{"formula": "Al-As acid hydrolysis TS with H3O⁺ in water, Al(OH)2(H2O)-AsH2 cluster model of AlAs", "case": "3 further explicit waters, etchant at 1 mol/L, hydrolysis; at this point: Al-As breaks and H transfer", "xc": "B3LYP-D4/C-PCM", "Al-As distance (bond to the leaving group) [Å]": 3.245, "magnitude of the imaginary frequency [cm-1]": 132}